DFT results

near-interface As vacancy in Al2O3/In0.5Ga0.5As(110), d = 7.1 Å from interface 1 on the In0.5Ga0.5As side, upper In0.5Ga0.5As (110) face contacting Al2O3, 2×Ga + 2×In coordination by hybrid DFT (HSE06) (remark: one site in one model; this method missed its lab check) → Fermi-contact term A_iso for In-115, atom of highest spin density, q = -2 2272.0 MHz